Computed values

zinc-blende GaAs (F-43m), B on Ga's site next to a vacancy of Ga, charge 0, spin 3/2, about Cs symmetry, nucleus: As with 4 Ga at 2.45 to 2.47 Å, 7.27 Å from the atom with the most spin, mean of 2 alike; DD-PBE0 on HSE06 geometries (remark: the ground state is unsure; rough, as it's sensitive to the k-mesh); ⁷⁵As nuclear quadrupole coupling constant: 19.3 MHz